First-principles data

With r2SCAN, we obtain for Li15Pd4 [I-43d] an absorption cross section per unit volume of a small sphere in water from 400 to 700 nm of 39 μm²/μm³ and an absorption cross section per unit volume of a small sphere in water from 700 to 1350 nm of 3.6 μm²/μm³. With r2SCAN+rVV10, we obtain for orthorhombic RbK2Te3 [Cmcm] an absorption cross section per unit volume of a small sphere in water from 400 to 700 nm of 20 μm²/μm³ and an absorption cross section per unit volume of a small sphere in water from 700 to 1350 nm of 0.57 μm²/μm³. With r2SCAN, we obtain for SrIr2Al5 [Immm] an absorption cross section per unit volume of a small sphere in water from 400 to 700 nm of 24 μm²/μm³ and an absorption cross section per unit volume of a small sphere in water from 700 to 1350 nm of 5.5 μm²/μm³. With r2SCAN, we obtain for cubic Zr3Al3C [Fd-3m] an absorption cross section per unit volume of a small sphere in water from 400 to 700 nm of 11 μm²/μm³ and an absorption cross section per unit volume of a small sphere in water from 700 to 1350 nm of 6.5 μm²/μm³. Calculations on tetragonal Ba2MgAl7 [P-4m2] with r2SCAN yield an absorption cross section per unit volume of a small sphere in water from 400 to 700 nm of 11 μm²/μm³ and an absorption cross section per unit volume of a small sphere in water from 700 to 1350 nm of 4.7 μm²/μm³. With r2SCAN, we obtain for cubic Ta4Ir2N [Fd-3m] an absorption cross section per unit volume of a small sphere in water from 400 to 700 nm of 15 μm²/μm³ and an absorption cross section per unit volume of a small sphere in water from 700 to 1350 nm of 4.0 μm²/μm³. With r2SCAN+rVV10, we obtain for monoclinic La6P2NSe3 [C2/m] an absorption cross section per unit volume of a small sphere in water from 400 to 700 nm of 7.4 μm²/μm³ and an absorption cross section per unit volume of a small sphere in water from 700 to 1350 nm of 23 μm²/μm³. Calculations on rhombohedral Zr3O [R-3c] with r2SCAN yield an absorption cross section per unit volume of a small sphere in water from 400 to 700 nm of 13 μm²/μm³ and an absorption cross section per unit volume of a small sphere in water from 700 to 1350 nm of 4.4 μm²/μm³. With r2SCAN, we obtain for Mg2PdPt6 [P42/mnm] an absorption cross section per unit volume of a small sphere in water from 400 to 700 nm of 12 μm²/μm³ and an absorption cross section per unit volume of a small sphere in water from 700 to 1350 nm of 3.1 μm²/μm³. With r2SCAN, we obtain for monoclinic Ti2Pt4Zn3 [C2/m] an absorption cross section per unit volume of a small sphere in water from 400 to 700 nm of 11 μm²/μm³ and an absorption cross section per unit volume of a small sphere in water from 700 to 1350 nm of 4.1 μm²/μm³. Calculations on orthorhombic La3In4 [Cmcm] with r2SCAN yield an absorption cross section per unit volume of a small sphere in water from 400 to 700 nm of 19 μm²/μm³ and an absorption cross section per unit volume of a small sphere in water from 700 to 1350 nm of 6.0 μm²/μm³. Calculations on orthorhombic Tm2OsB6 [Pbam] with r2SCAN yield an absorption cross section per unit volume of a small sphere in water from 400 to 700 nm of 9.2 μm²/μm³ and an absorption cross section per unit volume of a small sphere in water from 700 to 1350 nm of 3.2 μm²/μm³.